DFT results

| Crystal | Space group | Method | Result |
|---|---|---|---|
| Al4Co2Mn(01-15) surface | R-3m | r2SCAN meta-GGA | work function Φ 4.52 eV |
| Bi12WO20 | I23 | r2SCAN meta-GGA | shear modulus 24 GPa; elastic modulus (E) 62 GPa |
| FeGa2Pt5 | Cmmm | r2SCAN meta-GGA | theoretical density 16.55 g cm⁻³; signed distance to the hull of all other phases (positive above) 17 meV/atom; E_coh per atom 5.34 eV atom⁻¹; DOS at the Fermi level 0.27 per eV per atom |
| CaMg4Ir | Pmma | r2SCAN meta-GGA | E_p,mid/E_p,max of the three principal plasma energies 0.96; planar-surface α_s 32 %; daylight transmittance at a film thickness of 10 nm 39 %; quasi-static Q_LSPR (−ε_1/ε_2) at 633 nm 0.85; power reflection coefficient at 633 nm 66 %; polarised reflectance contrast ΔR at 633 nm 1 points |